NaCl (110)/InPO₄ (112)
functional: r2SCAN+rVV10
work of separation: 0.605 J/m²
shortest distance across: 2.19 Å
interface dipole: -1.87 eV

Pm-3m KMgF3(100) on P4mm PbTiO3(100)
functional: r2SCAN+rVV10
work of separation: 1.66 J/m²
shortest distance across: 2.06 Å
interface dipole: -1.88 eV

PbI₂ (0001)/SnSe (100) (Pnma)
functional: r2SCAN+rVV10
work of separation: 0.235 J/m²
shortest distance across: 3.82 Å
interface dipole: -0.0272 eV

TiO₂ (100) (P4₂/mnm)/Zn₂V₂O₇ (110), fit 2
functional: r2SCAN+rVV10
work of separation: 0.904 J/m²
shortest distance across: 1.88 Å
interface dipole: 0.118 eV

K₂O (110)/BaS (100)
functional: r2SCAN+rVV10
work of separation: 0.450 J/m²
shortest distance across: 2.55 Å
interface dipole: -1.97 eV

PbF₂ (110)/GaAs (110)
functional: r2SCAN+rVV10
work of separation: 0.854 J/m²
shortest distance across: 1.91 Å
interface dipole: -1.43 eV

Al (110)/Sc₂Se₃ (001)
functional: r2SCAN+rVV10
remark: this method failed a lab check: work of separation
work of separation: 0.788 J/m²

BaF₂ (110)/LaGaO₃ (001)
functional: r2SCAN+rVV10
work of separation: 0.825 J/m²
shortest distance across: 1.99 Å
interface dipole: -2.24 eV